At the r2SCAN level, YCoSn (space group F-43m) shows an enthalpy of formation of -0.39 eV atom⁻¹. According to PBE, Na5LiAs (space group P4/nmm) has an enthalpy of formation of -0.20 eV atom⁻¹. According to r2SCAN+rVV10, Si2(CN2)N2 (space group Aea2) has an enthalpy of formation of -0.80 eV atom⁻¹. At the r2SCAN level, Y3Ni11B4 (space group P6/mmm, No. 191) shows an enthalpy of formation of -0.47 eV atom⁻¹.